Simulation summary

## MgZnO2 (space group Cm), (010) surface, 4.9 Å film
HSE06@PBE results
CBM depth below vacuum: 3.18 eV

## YAg2 (space group I4/mmm, tetragonal), La incorporated on the Y sublattice (La_Y), 1/9 substitution
PET-OMat-S (machine-learned potential) results
substitutional energy: 0.42 eV